intergranular diffusion of F along the Σ5 (001) twist grain boundary of fcc Rh by RPBE (remark: the same calculation in r2SCAN missed its lab check) → ΔE_sub of F relative to the most stable F state there 0.00 eV, relative energy of the substitutional F–vacancy pair on Rh sites, referenced to the most stable F state there 0.56 eV, interstitial F energy relative to the most stable F site there 0.58 eV